First-principles data

HSE run on Sr2CoO2Cl2 (I4/mmm), neutral Cl vacancy, 35-atom cell, from the pure elements (remark: doubtful: it includes the strain energy of another functional's geometry) finished: formation energy = 4.83 eV
GGA-PBEsol run on MgPd₉Cu₂ (P4/mmm, #123), neutral Pd vacancy (site 4 of 4), 48 atoms per supercell, pure elements as reference finished: formation energy = 1.49 eV
HSE run on Pt₅Ag (P4/mmm, #123), neutral Pt vacancy (site 1 of 3), 24-atom simulation cell, Pt-rich chemical potentials (remark: doubtful: it includes the strain energy of another functional's geometry) finished: formation energy = 0.50 eV
r²SCAN run on Ti₂CrRh (P4/mmm, #123), neutral Ti vacancy, 32 atoms per supercell, pure elements as reference finished: formation energy = 2.23 eV
r²SCAN+rVV10 run on Zr₂Ti₃NbN₆ (Pmm2, #25), neutral Ti-on-Zr antisite defect (site 2 of 2), 48 atoms per supercell, pure elements as reference finished: formation energy = -0.22 eV
PET-OMat-S (machine-learned potential) run on Cd₇HgSe₇Te (Cm, #8), neutral Cd vacancy (site 1 of 7), 32 atoms per supercell, pure elements as reference finished: formation energy = 2.67 eV
SevenNet-l3i5 (machine-learned potential) run on Cs₂AgF₅ (P4/mmm, #123), neutral Ag vacancy, 32 atoms per supercell, pure elements as reference (remark: doubtful: it relaxed to a cell whose proportions differ from the given one's by over 8%) finished: formation energy = 4.33 eV
rev-vdW-DF2 run on Ca₂Pd₄Ga₃Sb (P4̄m2, #115), neutral Ga vacancy (4-fold site), 30 atoms per supercell, pure elements as reference (remark: doubtful: it includes the strain energy of another functional's geometry) finished: formation energy = 0.68 eV
r²SCAN run on KLaSiSe₄ (P2₁, #4), neutral Se vacancy (site 2 of 4), 28 atoms per supercell, pure elements as reference finished: formation energy = 2.59 eV
r²SCAN run on CaYPd₆ (P4/mmm, #123), neutral Y vacancy, 32 atoms per supercell, pure elements as reference finished: formation energy = 5.27 eV
PET-OMAD-S (machine-learned potential) run on RuRh₂Pt₆ (C2/m, #12), neutral Ru-on-Rh antisite defect, 36 atoms per supercell, pure elements as reference finished: formation energy = 0.13 eV
BLYP run on Ta₂Pt₉Al (P4/mmm, #123), neutral Pt vacancy (site 2 of 4), 24 atoms per supercell, pure elements as reference (remark: doubtful: it includes the strain energy of another functional's geometry) finished: formation energy = 0.30 eV